* NiCdZnSn (P3m1, trigonal), (112̄0) surface plane, 8.4 Å film: PBEsol specific surface energy 0.94 J m-2
* ZrTa₂C₃ (P3̄m1, trigonal), Ti atom occupying a Ta lattice site, 1 in 8: PBEsol near-Fermi-level density of states (DOS, window half-width ≈ 0.4 eV) 0.280 states/eV per atom
* Sc₂InAlN₄ (R3̄m, rhombohedral), (112̄0) surface plane, 6.3 Å film: r2SCAN electron affinity χ 3.27 eV
* CoFe (P4/mmm, tetragonal), under -3.6% of biaxial strain in the (001) plane: PBEsol near-Fermi-level density of states (DOS, window half-width ≈ 0.4 eV) 0.819 states/eV per atom, spin polarization near EF -55.51 %, largest local magnetic moment (spin contribution) 2.639 μ_B; vs observed: unstrained CoFe (ordered CsCl type, Pm-3m): ordered moment 3.05 μB (for Fe, approximate)